- tetragonal Tb₅HgSe₄ (space group I4/m, tetragonal): r2SCAN+rVV10 volume per atom 24.7 A^3/atom
- tetragonal LiRh₄Al₃ (space group I4/mmm, tetragonal): DFT-r2SCAN crystal density 8.04 g/cc, energy above the convex hull of competing phases -9 meV/atom, E_coh per atom 5.26 eV atom⁻¹, density of states at the Fermi level 0.24 per eV per atom
- HfWO4 (space group Cmmm): DFT-HSE06 calculated electronic band gap 0.71 eV
- orthorhombic Mn₅As₄ (space group Cmc2₁, orthorhombic): DFT-r2SCAN crystal density 6.13 g/cc, energy above the convex hull of competing phases 22 meV/atom, E_coh per atom 3.48 eV atom⁻¹, density of states at the Fermi level 0.35 per eV per atom
- HgCd2Te3 (space group P3m1): DFT-r2SCAN magnetic moment per atom 0.00 μB per atom
- tetragonal Rb₁₆Hg₇MnF₃₂(201) surface (space group P4/mmm, tetragonal): DFT-r2SCAN surface energy γ 0.28 J m-2
- BaUSi2O8 (space group Cmcm), (010) surface: r2SCAN+rVV10 semilocal EA 4.06 eV, semi-local DFT ionization potential (IP) 6.79 eV
- BaZnBiAs (space group I4/mmm), (101) surface: DFT-r2SCAN (remark: perhaps lowered by a distortion) surface energy γ 0.45 J m-2
- Th5C4 (space group R-3m): DFT-r2SCAN crystal density 10.37 g/cc, energy above the convex hull of competing phases 19 meV/atom, E_coh per atom 7.07 eV atom⁻¹, density of states at the Fermi level 0.43 per eV per atom
- tetragonal BiCoC₃O₃ (space group I4₁/amd, tetragonal): r2SCAN+rVV10 incompressibility 14 GPa
- rhombohedral BiSbTeSe₂ (space group R3m, rhombohedral): optB86b-vdW E_exf 24.6 meV/Å²
- orthorhombic BaY₂O₄ (space group Pnma, orthorhombic): r2SCAN for the defects, against the other code's G0W0 band edges p-type doping limit above the G0W0 VBM 1.17 eV, n-type dopability limit EC − EF (EC from one-shot GW) 0.30 eV